Task: estimate the HSEsol result for Pt₂SSe₂Te in Pm.
Answer: DOS near E_F (about ±0.4 eV) 0.170 states/eV per atom

Q: What does r2SCAN+D3(BJ)-ATM give for a S dopant on a N site in HfTiN in P3m1 (1 in every 9 substituted)?
A: The DOS near E_F (about ±0.4 eV) is 0.617 states/eV per atom.

Task: estimate the PBEsol result for a neutral Sn-on-Ag antisite (4-fold site) in La2Ag3CuSn4 in P-4m2 (30-atom cell).
Answer: DOS near E_F (about ±0.4 eV) 0.339 states/eV per atom

Q: What does HSE06 give for a Cu dopant on a Ni site in NiAl₇ in Fm3̄m (1 in every 4 substituted)?
A: The DOS near E_F (about ±0.4 eV) is 0.336 states/eV per atom.

Task: estimate the HSE06 result for Zr substituting for V in TaV2Ge6 in C222 (1 in 8).
Answer: DOS near E_F (about ±0.4 eV) 0.318 states/eV per atom

Task: estimate the BEEF-vdW result for Ca₃PdAg₂ in P4/mmm.
Answer: DOS near E_F (about ±0.4 eV) 0.571 states/eV per atom

Task: estimate the r²SCAN result for a neutral Bi monovacancy (6-fold site) in Bi₅S₈ in F4̄3m (periodic cell with 26 atoms).
Answer: DOS near E_F (about ±0.4 eV) 0.547 states/eV per atom

Task: estimate the LDA result for a Zn dopant on a Ni site in Zr₃Ni in Cmcm (1 in every 6 substituted).
Answer: DOS near E_F (about ±0.4 eV) 1.139 states/eV per atom

Task: estimate the r2SCAN+D3(BJ)+SOC result for Cu₂SiTe₄ in I4̄2m.
Answer: DOS near E_F (about ±0.4 eV) 0.567 states/eV per atom

Task: estimate the r²SCAN result for Mn₄Fe₃Ni₅ in Cm (remark: not the ground state).
Answer: DOS near E_F (about ±0.4 eV) 0.635 states/eV per atom, spin polarization near the Fermi level -52.91 % and largest on-site spin moment 3.707 Bohr magnetons

Task: estimate the r²SCAN result for a neutral Zr-on-Hf antisite in MgHfZr6 in P4/mmm (32-atom cell).
Answer: DOS near E_F (about ±0.4 eV) 1.159 states/eV per atom

Q: What does r²SCAN give for neutral antisite Pt on the Si sublattice (next to 2 Pt and 1 Si) in La₃Pt₂Si₄ in C2/m (periodic cell with 27 atoms)?
A: The DOS near E_F (about ±0.4 eV) is 0.540 states/eV per atom.

Task: estimate the vdW-DF2 result for neutral H in an interstitial position in NiCu₃ in I4/mmm (periodic cell with 32 atoms).
Answer: DOS near E_F (about ±0.4 eV) 0.482 states/eV per atom

Q: What does HSE06 give for a Na dopant on a Ca site in CaMg₄Au₂ in P4₂/mnm (1 in every 4 substituted)?
A: The DOS near E_F (about ±0.4 eV) is 0.322 states/eV per atom.

Task: estimate the HSE06 result for C substituting for N in HfZrN2 in P-6m2 (5.56% C).
Answer: DOS near E_F (about ±0.4 eV) 0.205 states/eV per atom

Q: What does optB88-vdW give for a neutral Ni monovacancy in Y₂IrNi in Fm3̄m (periodic cell with 32 atoms)?
A: The DOS near E_F (about ±0.4 eV) is 0.542 states/eV per atom.